Calculated properties

Sr2SbTaO6 [C2/m] (at 6 GPa) was studied in r2SCAN meta-GGA, where its enthalpy relative to the R-3 phase equals -2.050 meV per atom.